Simulation summary

According to MS-PBEl, Bi$_{4}$S$_{2}$TeSeCl$_{4}$ in Cm, No. 8 (remark: doubtful: it includes the strain energy of another functional's geometry) has an energy of mixing from Bi2STeCl2 and Bi2SSeCl2 in the P3m1 structure of 0.195 meV/atom.